First-principles data

Calculations on B2 HfCo (space group No. 221) with vdW-DF-cx yield a spin moment of Hf of 0.02 μB and a spin moment of Co of 0.33 μB.

Calculations on C14 Laves phase HfMn$_{2}$ with rev-vdW-DF2 yield a spin moment of Hf of 0.08 μB and a spin moment of Mn of 0.93 μB.